DFT results

celestine (SrSO4) (Pnma) by r2SCAN shifted to the HSE06 gap => direct absorption edge (α = 1 μm⁻¹) 8.87 eV, calculated excess of the optical onset over the energy gap 0.78 eV, direct absorption edge (α = 10 μm⁻¹) 9.29 eV, direct optical absorption coefficient α at λ = 589 nm 0.00 per μm, ideal PCE at 0.5 μm absorber thickness (direct transitions only) 0.0 %
La9InGe3S21 (R3) by r2SCAN shifted to the HSE06 gap => direct absorption edge (α = 1 μm⁻¹) 3.15 eV, calculated excess of the optical onset over the energy gap 0.28 eV, direct absorption edge (α = 10 μm⁻¹) 3.58 eV, direct optical absorption coefficient α at λ = 589 nm 0.00 per μm, ideal PCE at 0.5 μm absorber thickness (direct transitions only) 3.0 %
Al₄SnSe₇ (Pmn2₁, orthorhombic) by r2SCAN+rVV10 shifted to the HSE06 gap => direct absorption edge (α = 1 μm⁻¹) 3.31 eV, calculated excess of the optical onset over the energy gap 0.24 eV, direct absorption edge (α = 10 μm⁻¹) 3.50 eV, direct optical absorption coefficient α at λ = 589 nm 0.00 per μm, ideal PCE at 0.5 μm absorber thickness (direct transitions only) 2.1 %
Sc(IO₃)₃ (R3̄, rhombohedral) by r2SCAN+rVV10 shifted to the HSE06 gap => direct absorption edge (α = 1 μm⁻¹) 5.30 eV, calculated excess of the optical onset over the energy gap 0.02 eV, direct absorption edge (α = 10 μm⁻¹) 5.44 eV, direct optical absorption coefficient α at λ = 589 nm 0.00 per μm, ideal PCE at 0.5 μm absorber thickness (direct transitions only) 0.0 %
CaCoF₅ (P2₁/c, monoclinic) by r2SCAN+U shifted to the HSE06 gap => direct absorption edge (α = 1 μm⁻¹) 4.25 eV, calculated excess of the optical onset over the energy gap 0.04 eV, direct absorption edge (α = 10 μm⁻¹) 4.82 eV, direct optical absorption coefficient α at λ = 589 nm 0.00 per μm, ideal PCE at 0.5 μm absorber thickness (direct transitions only) 0.0 %
Ca4NiO6 (R-3c) by r2SCAN+U shifted to the HSE06 gap => direct absorption edge (α = 1 μm⁻¹) 3.05 eV, calculated excess of the optical onset over the energy gap 0.03 eV, direct absorption edge (α = 10 μm⁻¹) 3.10 eV, direct optical absorption coefficient α at λ = 589 nm 0.00 per μm, ideal PCE at 0.5 μm absorber thickness (direct transitions only) 4.1 %
AgCuF₃ (C2/m, monoclinic) by r2SCAN shifted to the HSE06 gap => direct absorption edge (α = 1 μm⁻¹) 3.29 eV, calculated excess of the optical onset over the energy gap 0.11 eV, direct absorption edge (α = 10 μm⁻¹) 3.50 eV, direct optical absorption coefficient α at λ = 589 nm 0.00 per μm, ideal PCE at 0.5 μm absorber thickness (direct transitions only) 2.3 %
NaAl₅Ti₂O₁₂ (Pbam, orthorhombic) by r2SCAN shifted to the HSE06 gap => direct absorption edge (α = 1 μm⁻¹) 4.56 eV, calculated excess of the optical onset over the energy gap 0.06 eV, direct absorption edge (α = 10 μm⁻¹) 5.02 eV, direct optical absorption coefficient α at λ = 589 nm 0.00 per μm, ideal PCE at 0.5 μm absorber thickness (direct transitions only) 0.0 %
RbLuBeS₃ (Cmcm, orthorhombic) by r2SCAN shifted to the HSE06 gap => direct absorption edge (α = 1 μm⁻¹) 3.73 eV, calculated excess of the optical onset over the energy gap 0.12 eV, direct absorption edge (α = 10 μm⁻¹) 4.44 eV, direct optical absorption coefficient α at λ = 589 nm 0.00 per μm, ideal PCE at 0.5 μm absorber thickness (direct transitions only) 0.4 %
Co5RhO8 (R-3m) by r2SCAN+U shifted to the HSE06 gap => direct absorption edge (α = 1 μm⁻¹) 3.12 eV, calculated excess of the optical onset over the energy gap 0.10 eV, direct absorption edge (α = 10 μm⁻¹) 3.45 eV, direct optical absorption coefficient α at λ = 589 nm 0.00 per μm, ideal PCE at 0.5 μm absorber thickness (direct transitions only) 3.3 %
KAgCoBr₄ (I4̄, tetragonal) by r2SCAN+U+rVV10 shifted to the HSE06 gap => direct absorption edge (α = 1 μm⁻¹) 3.60 eV, calculated excess of the optical onset over the energy gap 0.21 eV, direct absorption edge (α = 10 μm⁻¹) 4.08 eV, direct optical absorption coefficient α at λ = 589 nm 0.00 per μm, ideal PCE at 0.5 μm absorber thickness (direct transitions only) 0.8 %
BaGeO₂(OH)₂ (Cc, monoclinic) by r2SCAN shifted to the HSE06 gap => direct absorption edge (α = 1 μm⁻¹) 6.05 eV, calculated excess of the optical onset over the energy gap 0.18 eV, direct absorption edge (α = 10 μm⁻¹) 6.84 eV, direct optical absorption coefficient α at λ = 589 nm 0.00 per μm, ideal PCE at 0.5 μm absorber thickness (direct transitions only) 0.0 %
RbBe2PH2 (Cmcm) by r2SCAN shifted to the HSE06 gap => direct absorption edge (α = 1 μm⁻¹) 4.07 eV, calculated excess of the optical onset over the energy gap 0.79 eV, direct absorption edge (α = 10 μm⁻¹) 4.59 eV, direct optical absorption coefficient α at λ = 589 nm 0.00 per μm, ideal PCE at 0.5 μm absorber thickness (direct transitions only) 0.1 %
Sr₄CoSbO₈ (Cmmm, orthorhombic) by r2SCAN+U shifted to the HSE06 gap => direct absorption edge (α = 1 μm⁻¹) 3.64 eV, calculated excess of the optical onset over the energy gap 0.53 eV, direct absorption edge (α = 10 μm⁻¹) 3.72 eV, direct optical absorption coefficient α at λ = 589 nm 0.00 per μm, ideal PCE at 0.5 μm absorber thickness (direct transitions only) 1.0 %
C₁₀H₁₂N₂NiO₆S₂ (P1̄, triclinic) by r2SCAN+rVV10 shifted to the HSE06 gap => direct absorption edge (α = 1 μm⁻¹) 3.87 eV, calculated excess of the optical onset over the energy gap 0.07 eV, direct absorption edge (α = 10 μm⁻¹) 4.65 eV, direct optical absorption coefficient α at λ = 589 nm 0.00 per μm, ideal PCE at 0.5 μm absorber thickness (direct transitions only) 0.1 %
alpha-RbN₃ by r2SCAN shifted to the HSE06 gap => direct absorption edge (α = 1 μm⁻¹) 5.83 eV, calculated excess of the optical onset over the energy gap 0.29 eV, direct absorption edge (α = 10 μm⁻¹) 5.96 eV, direct optical absorption coefficient α at λ = 589 nm 0.00 per μm, ideal PCE at 0.5 μm absorber thickness (direct transitions only) 0.0 %
Rb2Ge2S5 (C2/c) by r2SCAN+rVV10 shifted to the HSE06 gap => direct absorption edge (α = 1 μm⁻¹) 3.74 eV, calculated excess of the optical onset over the energy gap 0.16 eV, direct absorption edge (α = 10 μm⁻¹) 3.98 eV, direct optical absorption coefficient α at λ = 589 nm 0.00 per μm, ideal PCE at 0.5 μm absorber thickness (direct transitions only) 0.4 %
CaTi₂O₅ (C2, monoclinic) by r2SCAN shifted to the HSE06 gap => direct absorption edge (α = 1 μm⁻¹) 4.44 eV, calculated excess of the optical onset over the energy gap 0.83 eV, direct absorption edge (α = 10 μm⁻¹) 4.77 eV, direct optical absorption coefficient α at λ = 589 nm 0.00 per μm, ideal PCE at 0.5 μm absorber thickness (direct transitions only) 0.0 %
SrMgCoF6 (P-31c) by r2SCAN+U shifted to the HSE06 gap => direct absorption edge (α = 1 μm⁻¹) 7.89 eV, calculated excess of the optical onset over the energy gap 2.66 eV, direct absorption edge (α = 10 μm⁻¹) 9.04 eV, direct optical absorption coefficient α at λ = 589 nm 0.00 per μm, ideal PCE at 0.5 μm absorber thickness (direct transitions only) 0.0 %
C₁₂H₁₅N₃O₇S (P2₁, monoclinic) by r2SCAN+rVV10 shifted to the HSE06 gap => direct absorption edge (α = 1 μm⁻¹) 3.49 eV, calculated excess of the optical onset over the energy gap 0.01 eV, direct absorption edge (α = 10 μm⁻¹) 3.55 eV, direct optical absorption coefficient α at λ = 589 nm 0.00 per μm, ideal PCE at 0.5 μm absorber thickness (direct transitions only) 1.0 %
Cs2(N3)Br (P4/mbm) by r2SCAN+rVV10 shifted to the HSE06 gap => direct absorption edge (α = 1 μm⁻¹) 5.52 eV, calculated excess of the optical onset over the energy gap 0.25 eV, direct absorption edge (α = 10 μm⁻¹) 5.86 eV, direct optical absorption coefficient α at λ = 589 nm 0.00 per μm, ideal PCE at 0.5 μm absorber thickness (direct transitions only) 0.0 %
KAlB₁₄ (Imma, orthorhombic) by r2SCAN shifted to the HSE06 gap => direct absorption edge (α = 1 μm⁻¹) 3.22 eV, calculated excess of the optical onset over the energy gap 0.45 eV, direct absorption edge (α = 10 μm⁻¹) 3.49 eV, direct optical absorption coefficient α at λ = 589 nm 0.00 per μm, ideal PCE at 0.5 μm absorber thickness (direct transitions only) 2.5 %
KNiPO₄ (Pna2₁, orthorhombic) by r2SCAN+U shifted to the HSE06 gap => direct absorption edge (α = 1 μm⁻¹) 4.81 eV, calculated excess of the optical onset over the energy gap 0.09 eV, direct absorption edge (α = 10 μm⁻¹) 5.44 eV, direct optical absorption coefficient α at λ = 589 nm 0.00 per μm, ideal PCE at 0.5 μm absorber thickness (direct transitions only) 0.0 %
K₃Mg₂CdCl₉ (P3̄m1, trigonal) by r2SCAN+rVV10 shifted to the HSE06 gap => direct absorption edge (α = 1 μm⁻¹) 5.36 eV, calculated excess of the optical onset over the energy gap 0.49 eV, direct absorption edge (α = 10 μm⁻¹) 6.49 eV, direct optical absorption coefficient α at λ = 589 nm 0.00 per μm, ideal PCE at 0.5 μm absorber thickness (direct transitions only) 0.0 %